DFT results

cubic LiIn (space group Pm-3m), neutral In vacancy, in the indium-rich limit, using a cell of 32 atoms by DFT-LDA → E_form 0.96 eV